a hydrogen-like model (on r²SCAN+rVV10's band mass) run on monoclinic Sn₂Cd₂Sb₃As [#5], H in an interstitial position (remark: a hydrogen-like estimate) finished: depth of the defect donor level from the conduction band edge (HSE06 hybrid functional) = 0.00 eV, distance of the deepest charge transition level from the closer band edge, calculated with HSE06 = 0.00 eV
DFT-HSE06 run on orthorhombic WBi₂O₆ [#29] finished: theoretical lowest direct bandgap = 3.30 eV, theoretical energy gap including spin-orbit interaction = 3.21 eV